Simulation summary

Task: estimate the BEEF-vdW result for Mo3TaS4Se4 in Pm, No. 6.
Answer: density of states within about 0.4 eV of the Fermi level 0.313 states/eV per atom